Simulation summary

[HISS] FePd2Cu(100) surface [I4/mmm, No. 139], film 5.8 angstroms in thickness (remark: doubtful: the cells may be in different spin or electronic states, so their differences needn't come from the stated change): density of states within about 0.2 eV of the Fermi energy = 0.236 states/eV per atom, spin polarization around the Fermi energy = -1.35 %, largest local spin magnetic moment μ_spin = 3.695 μ_B
[HSE06 hybrid DFT] V7Ge(100) surface [I4/mmm, No. 139], film 4.2 angstroms in thickness: density of states within about 0.2 eV of the Fermi energy = 0.542 states/eV per atom
[HSE06 hybrid DFT] VWSn(110) surface [I4/mmm, No. 139], film 6.7 angstroms in thickness: density of states within about 0.2 eV of the Fermi energy = 0.437 states/eV per atom, spin polarization around the Fermi energy = -18.59 %, largest local spin magnetic moment μ_spin = 2.051 μ_B
[MS-PBEl] Y2AgSe [Cmcm, No. 63]: density of states within about 0.2 eV of the Fermi energy = 0.531 states/eV per atom